Computed values

[HSEsol+SOC] MgCu2GeSe3Te [Cm]: me* = 0.13 m0
[DFT-PBEsol] tetragonal Sr2ScAgO4 [P4/mmm]: me* = 1.07 m0
[PBEsol+U] tetragonal YVS4 [I4_1/a]: me* = 2.17 m0
[DFT-r2SCAN] trigonal Li2SrSe2 [P-3m1]: me* = 0.62 m0